1. scheelite GeO4Zr, (101)-oriented surface, thickness t = 13.3 Å: LAK calculated smallest valence-to-conduction band gap at the same k-point 4.230 eV
2. HfSnO4 (space group P2/c), (010) surface, 11.5 Å film: r²SCAN E_vac − E_VBM 7.36 eV